PaUO5 (C2/c)
functional: r2SCAN shifted to the HSE06 gap
refractive index at long wavelengths: 2.00
electronic permittivity: 4.01
refractive index at 589 nm: 2.04
birefringence at long wavelengths: 0.119
birefringence at 589 nm: 0.124
Abbe number: 37

tetragonal NaLiFe2Cl8 (I-4m2)
functional: r2SCAN+U+rVV10 shifted to the HSE06 gap
refractive index at long wavelengths: 1.79
electronic permittivity: 3.19
refractive index at 589 nm: 1.86
birefringence at long wavelengths: 0.069
birefringence at 589 nm: 0.083
Abbe number: 13